Computed values

Cu4TiSe4 (copper titanium selenide) [I-42m, No. 121]
functional: r2SCAN
average frequency weighted by the Cu partial VDOS: 125 cm⁻¹
average frequency weighted by the Ti partial VDOS: 277 cm⁻¹
average frequency weighted by the Se partial VDOS: 162 cm⁻¹

Sc-Ni-Pt-In compound Sc3NiPt2In3 [P-62m, No. 189]
functional: r2SCAN
plasma energy ħω_p: 4.0 eV
rms Fermi velocity √⟨v_F²⟩: 0.38 ×10⁶ m/s
N_↑(E_F) + N_↓(E_F): 0.78 per eV per atom
EPC constant λ: 0.55
electron–phonon transport coupling constant λ_tr: 0.58
phonon energy at which the cumulative transport electron-phonon coupling reaches half its total: 13 meV

D03 TaW3
functional: r2SCAN
directionally averaged linear thermal expansion coefficient α_L at 1000 K: 4.9 ppm/K
directionally averaged linear thermal expansion coefficient α_L at 1300 K: 4.9 ppm/K

YP7 (yttrium phosphide) [P2_1/c, No. 14], electrons
functional: HSE06+SOC
Seebeck coefficient S at T = 900 K and doping concentration 1e+18 cm⁻³: -615 uV/K
Seebeck coefficient S at T = 900 K and doping concentration 1e+19 cm⁻³: -479 uV/K
Seebeck coefficient S at T = 900 K and doping concentration 1e+20 cm⁻³: -283 uV/K
Seebeck coefficient S at T = 900 K and doping concentration 1e+21 cm⁻³: -102 uV/K

BaTi2O5 (barium dititanate) [C2/m, No. 12]
functional: r2SCAN
d_NN(Ti–O): 1.72 Å
d_NN(Ba–O): 2.70 Å

BaGaAlS4 [P4/nbm], electrons
functional: r2SCAN+SOC
maximum S²σ/τ at 600 K for abs(S) ≥ 100 μV/K: 7.8 ×10¹⁰ W/(m K² s)
maximum S²σ/τ at 900 K for abs(S) ≥ 100 μV/K: 17 ×10¹⁰ W/(m K² s)

hexagonal barium zirconium selenide, electrons
functional: r2SCAN+SOC
remark: The undoped crystal's own electrons and holes change the coefficient by 10 μV/K or more up to 10¹⁹ per cm³ at 300 K, up to 10²⁰ at 600 K and up to 10²⁰ at 900 K, and the second set's often at heavier doping and lower temperature too. Those values, of which some even have their sign reversed, hang on the gap, and on giving electrons and holes the same relaxation time. r2SCAN can close a real gap. HSE06 gives these bands a gap of 0.02 eV
Seebeck coefficient S at T = 900 K and doping concentration 1e+18 cm⁻³: 4 uV/K
Seebeck coefficient S at T = 900 K and doping concentration 1e+19 cm⁻³: -4 uV/K
Seebeck coefficient S at T = 900 K and doping concentration 1e+20 cm⁻³: -66 uV/K
Seebeck coefficient S at T = 900 K and doping concentration 1e+21 cm⁻³: -74 uV/K

Sr2Cu2ZnO2Se2 [I4/mmm, No. 139]
functional: r2SCAN
ω_max: 587 cm⁻¹
frequency of the highest longitudinal optical (LO) mode at the Γ point: 517 cm⁻¹
average phonon frequency: 175 cm⁻¹
T_D derived from the average phonon frequency: 336 K
largest phonon band gap: 0 cm⁻¹
phonon zero-point energy E_ZP: 32.6 meV/atom